orthorhombic KRbS (space group No. 62); DFT (r2SCAN); calculated band gap 2.86 eV
Ba2Fe4Cr2O11 (space group C2); r2SCAN+U; energy of formation -2.20 eV per atom
monoclinic Pd3Cs2Se5 (space group No. 8); HSEsol; calculated band gap 1.64 eV
hexagonal ScTlS2 (space group No. 194); r2SCAN+rVV10; density 5.71 g/cm³; energy above competing phases -41 meV/atom; cohesive energy 4.79 eV/atom